DFT results

Q: What does ωB97M-V//ωB97X-D3(BJ) give for the gas-phase reaction Hf(CH3)2Cp2 + SiCl(OSiH3)3 → Hf(CH3)2CpCl + Si(OSiH3)3(cyclo[CHCHCHCHCH]) (second reactant: a molecular model of a chloride; surface modeled: silica) (remark: not checked against measurements)?
A: The transition-state enthalpy at 298 K (relative to the separated reactants, singlet path, step 1 of 2) is 143.4 kJ/mol.

Task: estimate the ωB97M-V//ωB97X-D3(BJ) result for the gas-phase reaction Ru(cyclo[CHCHCHCHN])(EtCp) + SiH(OSiH3)3 → RuH(cyclo[CHCHCHCHN]) + Si(OSiH3)3(cyclo[C(CH2CH3)CHCHCHCH]) (second reactant: a molecular model of a hydride; surface modeled: silica) (remark: not checked against measurements).
Answer: transition-state enthalpy at 298 K (relative to the separated reactants, singlet path, step 1 of 2) 79.9 kJ/mol

Q: What does PW6B95-D3(BJ)//ωB97X-D3(BJ) give for the vapor-phase ligand metathesis of Co(CH2CHCH2)(CO)3 with TiCl4 giving CoCl(CO)3 and Ti(CH2CHCH2)Cl3 (remark: not checked against measurements)?
A: The transition-state enthalpy at 298 K (relative to the separated reactants, singlet path, step 1 of 2) is 69.8 kJ/mol.

Q: What does PW6B95-D3(BJ)//ωB97X-D3(BJ) give for the gas-phase reaction Ru(EtCp)(dmpd) + Si(NH2)4 → Ru(dmpd)(NH2) + Si(NH2)3(cyclo[C(CH2CH3)CHCHCHCH]) (second reactant: a molecular model of an amino group; surface modeled: silicon nitride; dmpd: 2,4-dimethylpentadienyl) (remark: not checked against measurements; another of the model's groups binds in the highest saddle, which may lie too low; a lower saddle may exist)?
A: The transition-state enthalpy at 298 K (relative to the separated reactants, singlet path, step 1 of 2) is 192.2 kJ/mol.

Task: estimate the PW6B95-D3(BJ)//ωB97X-D3(BJ) result for the gas-phase reaction Pt(CH3)2(cod) + SiH2Cl2 → Pt(SiHCl2)(CH3)(cod) + CH4 (cod: 1,5-cyclooctadiene) (remark: not checked against measurements).
Answer: transition-state enthalpy at 298 K (relative to the separated reactants, singlet path, step 2 of 2) 39.8 kJ/mol

Task: estimate the ωB97M-V//ωB97X-D3(BJ) result for the gas-phase oxygen transfer Ir(hfac)(CO)2 + N2O → IrO(hfac)(CO)2 + N2 (hfac: hexafluoroacetylacetonate) (remark: this method missed its lab check on activation energies; a far lower saddle may exist).
Answer: transition-state enthalpy at 298 K (relative to the separated reactants, singlet path, step 1 of 2) 179.9 kJ/mol

Q: What does PBE0-D3(BJ)//ωB97X-D3(BJ) give for the gas-phase oxygen transfer Cu(acac) + N2O → CuO(acac) + N2 (acac: acetylacetonate) (remark: the same calculation in ωB97M-V missed its lab check on activation energies; a far lower saddle may exist)?
A: The transition-state enthalpy at 298 K (relative to the separated reactants, triplet path, step 1 of 2) is 101.3 kJ/mol.

Task: estimate the PBE0-D3(BJ)//ωB97X-D3(BJ) result for the gas-phase formation of CH3Si(CH3)2PH2 and HCl from SiCl(CH3)3 and PH3 by protonolysis (remark: the same calculation in ωB97M-V missed its lab check on activation energies).
Answer: transition-state enthalpy at 298 K (relative to the separated reactants, singlet path, step 1 of 2) 121.6 kJ/mol

Task: estimate the PBE0-D3(BJ)//ωB97X-D3(BJ) result for the gas-phase reaction Ru(C2H5)Cp(CO)2 + Si(OH)(OSiH3)3 → Ru(OSi(OSiH3)3)Cp(CO)2 + C2H6 (second reactant: a molecular model of a lone silanol; surface modeled: silica) (remark: not checked against measurements; a lower saddle may exist).
Answer: transition-state enthalpy at 298 K (relative to the separated reactants, singlet path, step 2 of 2) 128.0 kJ/mol

Q: What does PW6B95-D3(BJ)//ωB97X-D3(BJ) give for the gas-phase ligand exchange Sc(Me-amd)Cp2 + BH3 → ScHCp2 + BH2N(C(CH3)(NCH3))(CH3) (Me-amd: N,N'-dimethylacetamidinate) (remark: not checked against measurements)?
A: The transition-state enthalpy at 298 K (relative to the separated reactants, singlet path, step 2 of 2) is 34.9 kJ/mol.

Q: What does PW6B95-D3(BJ)//ωB97X-D3(BJ) give for the vapor-phase ligand metathesis of CrO2Cl2 with AlH(CH3)2 giving CrH(O)2Cl and Al(CH3)2Cl (remark: not checked against measurements; one step's saddle wasn't found in DFT)?
A: The transition-state enthalpy at 298 K (relative to the separated reactants, singlet path, step 1 of 2) is -21.4 kJ/mol.

Q: What does ωB97M-V//ωB97X-D3(BJ) give for the gas-phase ligand exchange BBr3 + BCl3 → BBr2Cl + BBrCl2 (remark: not checked against measurements)?
A: The transition-state enthalpy at 298 K (relative to the separated reactants, singlet path, step 2 of 2) is 58.4 kJ/mol.

Task: estimate the ωB97M-V//ωB97X-D3(BJ) result for the gas-phase protonolysis Ir(hfac)(CO)2 + N2H4 → Ir(NH2NH)(CO)2 + Hhfac (Hhfac: hexafluoroacetylacetone (enol), hfac: hexafluoroacetylacetonate) (remark: this method missed its lab check on activation energies).
Answer: transition-state enthalpy at 298 K (relative to the separated reactants, singlet path, step 1 of 2) 44.3 kJ/mol

Q: What does ωB97M-V//ωB97X-D3(BJ) give for the gas-phase oxidative addition TaHCp2 + SiH4 → TaH2(SiH3)Cp2 (remark: this method missed its lab check on activation energies; one step's saddle wasn't found in DFT; strong spin-orbit coupling is left out)?
A: The transition-state enthalpy at 298 K (relative to the separated reactants, triplet path, step 1 of 2) is 90.8 kJ/mol.

Task: estimate the PBE0-D3(BJ)//ωB97X-D3(BJ) result for the gas-phase ligand exchange SiH2(OCH3)2 + SiH4 → SiH3OCH3 + SiH3OCH3 (remark: not checked against measurements; part of the path wasn't followed, so the barrier may be higher).
Answer: transition-state enthalpy at 298 K (relative to the separated reactants, singlet path) 92.5 kJ/mol

Q: What does PW6B95-D3(BJ)//ωB97X-D3(BJ) give for the gas-phase formation of IrH2F4 and HF from IrHF5 and H2 by protonolysis (remark: the same calculation in ωB97M-V missed its lab check on activation energies; one step's saddle wasn't found in DFT; a far lower saddle may exist; strong spin-orbit coupling is left out)?
A: The transition-state enthalpy at 298 K (relative to the separated reactants, doublet path, step 1 of 2) is 148.8 kJ/mol.